{"formula": "Nb4Mo5", "sg": "P-3m1, No. 164", "xc": "r²SCAN+SOC", "density of states within about 0.4 eV of the Fermi level [states/eV per atom]": 0.545}
{"formula": "Sc2TaRh9", "sg": "P4/mmm, No. 123", "case": "V_Rh[0] defect (site 4 of 4), 48-atom cell", "xc": "r²SCAN", "density of states within about 0.4 eV of the Fermi level [states/eV per atom]": 0.862}
{"formula": "TiMo3Te8", "sg": "Pmm2", "case": "neutral Te vacancy (site 2 of 4), 24-atom cell", "xc": "HSE", "density of states within about 0.4 eV of the Fermi level [states/eV per atom]": 0.303}
{"formula": "Ti3CoIr2Rh3Al3", "sg": "Imm2, No. 44", "xc": "GGA-PBEsol", "density of states within about 0.4 eV of the Fermi level [states/eV per atom]": 0.430, "shear modulus (Hill average) [GPa]": 105.2, "Young's modulus (Hill average) [GPa]": 272.9, "highest zone-centre vibration of the computed cell [cm⁻¹]": 355.0, "energy of mixing from TiIrRhAl and TiCoRhAl in the I-4m2 structure [meV/atom]": 4.908, "Poisson's ratio (Hill average)": 0.297}
{"formula": "RhCu2Al4", "sg": "Cmmm, No. 65", "xc": "M06-SX", "density of states within about 0.4 eV of the Fermi level [states/eV per atom]": 0.176}
{"formula": "NbVS5", "sg": "P21/m, No. 11", "xc": "HSE06+D3(BJ)", "density of states within about 0.4 eV of the Fermi level [states/eV per atom]": 0.186}
{"formula": "Pt3Cu", "sg": "C2/m, No. 12", "case": "N_i[0] defect, 36-atom cell", "xc": "HSE", "density of states within about 0.4 eV of the Fermi level [states/eV per atom]": 0.627}
{"formula": "Sc6AsP2Sb3", "sg": "C2/m, No. 12", "case": "O_i[0] defect, 36-atom cell", "xc": "r²SCAN+D3(BJ)", "density of states within about 0.4 eV of the Fermi level [states/eV per atom]": 0.229}